[HSE06] Sr2Pd4ZnPb3 (space group P-4m2): electronic density of states near the Fermi level (within about 0.2 eV) = 0.417 states/eV per atom